compound; space group; system; functional; remark; result
ordered Sn0.2Ge0.8; Cm, #8; neutral V_Ge (site 6 of 8), 30-atom cell, Ge-rich; MACE-MPA-0 (machine-learned potential); -; defect formation energy 1.13 eV
ordered MgZr0.5Ti0.5O3; R3, #146; -; PBEsol; doubtful; mean electron mass 2.28 electron masses
ordered Mg0.25Cd0.5Zn0.25O; P2/m, #10; neutral Cd_Zn, 32-atom cell, from the pure elements; SevenNet-l3i5 (machine-learned potential); -; defect formation energy 0.80 eV
Ta2Ni3Zn; P63/mmc, #194; (10-10) face, 12.6 Å film; HSEsol; -; theoretical band gap 0.00 eV
MgIrZn; Imma, #74; -; PBEsol; -; bulk modulus 142 GPa
CaMg3Zn; P21/m, #11; (001) face, 7.8 Å film; vdW-DF-cx; -; surface energy 0.97 J/m²
HfPdSi; Pnma, #62; neutral Hf_Pd, 24-atom cell; r2SCAN+SOC; -; theoretical gap between filled and empty levels 0.000 eV
ZrNbCAs; P-3m1; -; PBEsol; -; density of states within about 0.4 eV of the Fermi level 0.222 states/eV per atom
Ca2NCl; P63/mmc; neutral Cl vacancy, 32-atom cell; DD-RSH-CAM; -; "theoretical gap between filled and empty levels 1.496 eV; net spin moment of the cell 1 μB; largest spin moment on one atom 0.014 μB"
lead(II) selenate (PbSeO4); P21/c, #14; (001) face, 3.5 Å film; HSE06; -; surface energy 0.21 J/m²
caesium iodate (CsIO3); Pmn21, #31; (110) face, 15.0 Å film; PBEsol; -; surface energy 0.24 J/m²
ZrRuIrAl; F-43m, #216; neutral V_Al, 32-atom cell, from the pure elements; PBEsol; -; defect formation energy 4.61 eV